Computed values

gas-phase dissociation SiH3(nBu) → SiH3 + nBu
functional: B2GP-PLYP-D3(BJ)//ωB97X-D3(BJ)
remark: not checked against measurements
dissociation energy at 0 K: 3.55 eV